Computed values

Task: estimate the transition-state theory on HSE06-D3(BJ)//r²SCAN+rVV10 with a CCSD(T) cluster correction result for the reaction Si2H6(g) → SiH3* + SiH3* (dissociative adsorption) at the two atoms of one dimer (bare Si and bare Si) on otherwise Cl-covered Si(001)-2×1 (2.36 nm² cell) (remark: r2SCAN+rVV10 missed its lab check on barriers).
Answer: lg(r/s⁻¹) per free surface site, gas → TS, 1 Torr, 400 °C 2.2, lg(r/s⁻¹) per free surface site, gas → TS, 1 Torr, 600 °C 2.1, lg(r/s⁻¹) per free surface site, gas → TS, 1 Torr, 800 °C 2.1, lg(r/s⁻¹) per free surface site, gas → TS, 1 Torr, 1000 °C 2.1, log10 k_ads→TS (k in s⁻¹) at 400 °C 8.3 and log10 k_ads→TS (k in s⁻¹) at 600 °C 9.1